Computed values

Ti7Sn4 (C2/m), (110) surface | r²SCAN (remark: on (110), next to Ti) | barrier to splitting adsorbed H2O in r2SCAN 0.29 eV | transition-state energy for splitting H2O in r2SCAN -0.793 eV | energy of H2O's fragments side by side in r2SCAN -2.66 eV
ZrTaN (P4/nmm), (001) surface | r²SCAN (remark: on (001), O next to Zr, H to N and Zr) | barrier to splitting adsorbed H2O in r2SCAN 0.19 eV | transition-state energy for splitting H2O in r2SCAN -0.495 eV
O-phase Ti2NbAl, (110) slab | r²SCAN (remark: on (110), next to Ti) | barrier to splitting adsorbed H2O in r2SCAN 0.29 eV | transition-state energy for splitting H2O in r2SCAN -0.749 eV
PtGaSn (No. 216), (111) slab | r²SCAN (remark: on the Ga side of (111), O next to Ga, H to Pt) | barrier to splitting adsorbed H2O in r2SCAN 0.65 eV | barrier to splitting gaseous H2O in r2SCAN 0.21 eV | energy of H2O's fragments side by side in r2SCAN -0.48 eV | transition-state energy for splitting H2O in r2SCAN 0.206 eV
LaMg3Sb3 (No. 148), (11-23) slab | r²SCAN (remark: on (11−23), O next to Mg, H to Sb) | barrier to splitting adsorbed H2O in r2SCAN 0.77 eV | energy of H2O's fragments side by side in r2SCAN -0.16 eV | transition-state energy for splitting H2O in r2SCAN -0.095 eV
Ta2Nb2Ru (No. 166), (11-20) slab | r²SCAN (remark: on (11−20), O next to Nb, H to Nb, Ru and Ta) | barrier to splitting adsorbed H2O in r2SCAN 0.31 eV | transition-state energy for splitting H2O in r2SCAN -0.541 eV | energy of H2O's fragments side by side in r2SCAN -2.50 eV
Zr3AlN (No. 63), (130) slab | r²SCAN (remark: on (130), next to Zr) | barrier to splitting adsorbed H2O in r2SCAN 0.38 eV | transition-state energy for splitting H2O in r2SCAN -0.598 eV
Ti2Ni3Rh3 (No. 47), (112) slab | r²SCAN (remark: on (112), O next to Ti, H to Rh and Ti) | barrier to splitting adsorbed H2O in r2SCAN 0.34 eV | transition-state energy for splitting H2O in r2SCAN -0.497 eV
Ni2Si3 (No. 194), (0001) slab | r²SCAN (remark: on (0001), O next to Si, H to Ni and Si) | barrier to splitting adsorbed H2O in r2SCAN 0.32 eV | transition-state energy for splitting H2O in r2SCAN -0.04 eV
ScCo (Pm-3m), (110) surface | r²SCAN (remark: on (110), nearest to Co and Sc) | barrier to splitting adsorbed H2O in r2SCAN 0.18 eV | energy of H2O's fragments side by side in r2SCAN -3.34 eV | transition-state energy for splitting H2O in r2SCAN -0.785 eV
V2FeB2 (No. 127), (201) slab | r²SCAN (remark: on (201), O next to V, H to B and V) | barrier to splitting adsorbed H2O in r2SCAN 0.60 eV | transition-state energy for splitting H2O in r2SCAN -0.285 eV
TaNb2B4 (No. 71), (112) slab | r²SCAN (remark: on (112), O next to Nb, H to B and Nb) | barrier to splitting adsorbed H2O in r2SCAN 0.50 eV | transition-state energy for splitting H2O in r2SCAN -0.445 eV | energy of H2O's fragments side by side in r2SCAN -1.82 eV
Nb3Mo (No. 225), (110) slab | r²SCAN (remark: on (110), next to Nb) | barrier to splitting adsorbed H2O in r2SCAN 0.22 eV | energy of H2O's fragments side by side in r2SCAN -2.23 eV | transition-state energy for splitting H2O in r2SCAN -0.464 eV
Sc6MnRu5 (No. 71), (011) slab | r²SCAN (remark: on (011), next to Sc) | barrier to splitting adsorbed H2O in r2SCAN 0.14 eV | transition-state energy for splitting H2O in r2SCAN -0.78 eV
Zr4Pt2N (No. 227), (111) slab | r²SCAN (remark: on the Zr3Pt side of (111), O next to Zr, H to Pt and Zr) | barrier to splitting adsorbed H2O in r2SCAN 0.25 eV | energy of H2O's fragments side by side in r2SCAN -3.27 eV | transition-state energy for splitting H2O in r2SCAN -0.935 eV
Ir3Ge2 (No. 63), (130) slab | r²SCAN (remark: on (130), next to Ir) | barrier to splitting adsorbed H2O in r2SCAN 0.79 eV | energy of H2O's fragments side by side in r2SCAN -0.85 eV | transition-state energy for splitting H2O in r2SCAN -0.047 eV